Simulation summary

We ran r²SCAN+rVV10 on one CO molecule in amorphous SiO2 of ordinary density, built by bond switching (at one cell's lowest site, centred 3 Å from the nearest atom of the undisturbed glass, closest contact C to O 2.97 Å) (remark: not checked against measurements; the glass is a bond-switching model) and found that its solution energy (from the free gas, negative if bound) is -0.32 eV and its zero-point correction to the solution energy is 0.03 eV.